Simulation summary

Rb2NaLaF6 (space group I4/m, #87), (100) facet, 6.3 Å thick layer by HISS => calculated smallest direct gap 8.176 eV